(100)-oriented alpha-BW surface, 4.7-Å-thick slab by r2SCAN+SOC → mean density of states in a window of roughly ±0.2 eV centred on EF 0.535 states/eV per atom
LaYAsSb (space group R3m) by r2SCAN-L → mean density of states in a window of roughly ±0.2 eV centred on EF 0.102 states/eV per atom